| formula | system | method | interatomic distance R(Pt-O) for the bond cleaved during the reaction [Å] | Mayer bond order for the platinum–oxygen bond that undergoes cleavage in the reaction | interatomic distance R(Al-I) for the bond cleaved during the reaction [Å] | Mayer bond order for the aluminum–iodine bond that undergoes cleavage in the reaction | r_Pt–I (bond formed during the reaction) [Å] | Mayer bond order of the new Pt–I bond made by the reaction |
|---|---|---|---|---|---|---|---|---|
| product complex of the gas-phase ligand exchange Pt(acac)2 + AlI3 → Pt(acac)I + Al(acac)I2 | singlet; acac: acetylacetonate | ωB97X-D3(BJ) | 3.31 | 0.00 | 4.40 | 0.00 | 2.55 | 0.89 |